DFT-LDA run on AuNa₂K₃O₂Te (space group No. 115), (001) plane strained biaxially by -2% finished: volume = 24.1 Å³/atom
GGA-PBEsol run on ordered In₀.₇₅Ga₀.₂₅Lu (space group No. 123) finished: volume = 23.0 Å³/atom
HSEsol run on Au₈TaSc (space group No. 83) finished: calculated band gap = 0.00 eV
r2SCAN meta-GGA run on Ag₂SiS₃ (space group No. 14), +1% [010] uniaxial strain finished: volume = 21.5 Å³/atom
r2SCAN meta-GGA run on BAlN₂ (space group No. 29), (001) plane strained biaxially by +3% finished: longest distance from B to its first shell of neighbours = 1.648 Å, strain normal to the (001) plane = -2.655 %
r2SCAN meta-GGA run on LaSH (space group No. 187), under 12 GPa finished: calculated band gap = 2.40 eV
GGA-PBEsol run on Co₃Fe (space group No. 59), under 7.5 GPa finished: volume = 9.9 Å³/atom
EAM (force field) run on Al₃Cu₄PtAg₂ (space group No. 156) (remark: without LO-TO splitting) finished: top optical phonon = 297 cm-1
OFR2 run on Pd₂Pt₂Ba₂As₃ (space group No. 119) finished: energy of formation = -0.85 eV/atom
r2SCAN meta-GGA run on Co₄EuAs₃ (space group No. 123) finished: net moment = 0.88 μB/atom
GGA-PBEsol run on In6S2Te7 (space group C2/m) finished: volume = 28.2 Å³/atom
r2SCAN meta-GGA run on CoTi₂Si₂ (space group No. 127) finished: density of states within about 0.2 eV of the Fermi level = 0.461 states/eV per atom
GGA-PBEsol run on IrSrGe₃ (space group No. 107), +1.5% [110] uniaxial strain finished: density of states within about 0.2 eV of the Fermi level = 0.336 states/eV per atom, energy relative to the unstrained cell = 1.379 meV/atom, uniaxial stress, positive in tension = 1.504 GPa
r2SCAN+D3(BJ) run on SnAu2H8 (space group P-1) finished: volume = 11.1 Å³/atom
HLE16 run on Ca₂GeO₄ (space group No. 40), in the Sr₂GeO₄ lattice (remark: doubtful) finished: hole mass (harmonic mean over directions) = 4.037 m_e
evGW@r2SCAN run on HMnOI (space group No. 36) finished: calculated band gap = 3.36 eV
RPA@r2SCAN run on ordered Ba₀.₇₅Ca₀.₂₅Se (space group No. 123) finished: energy of formation = -2.30 eV/atom
GGA-PBEsol run on ordered In₀.₅Al₀.₅Te (space group No. 8), +3% [100] uniaxial strain finished: volume = 29.9 Å³/atom
MACE-MPA-0 (machine-learned potential) run on Sn₂Ir₅ (space group No. 123) finished: shear modulus (Hill average) = 61.42 GPa, Young's modulus (Hill average) = 166.1 GPa, elastic constant C11 = 255.9 GPa, elastic constant C12 = 166.4 GPa, elastic constant C13 = 159.9 GPa, elastic constant C33 = 210.0 GPa
vdW-DF3-opt1 run on AsNS2F6 (space group C2/m), at 8 GPa finished: volume = 12.2 Å³/atom
LC-ωPBE run on Ta₂Ba₄O₉ (space group No. 176), under 4 GPa finished: calculated band gap = 11.25 eV
GGA-PBEsol run on SrNiGa3 (space group I4mm) finished: calculated band gap = 0.00 eV
MACE-MPA-0 (machine-learned potential) run on Hf₃GeN₂ (space group No. 194) finished: shear modulus (Hill average) = 91.47 GPa, Young's modulus (Hill average) = 237.1 GPa, elastic constant C11 = 301.7 GPa, elastic constant C12 = 132.3 GPa, elastic constant C13 = 150.1 GPa, elastic constant C33 = 274.2 GPa
MACE-MPA-0 (machine-learned potential) run on V₄W (space group No. 87) finished: lowest optical phonon at the zone centre (negative if imaginary) = 155.1 cm⁻¹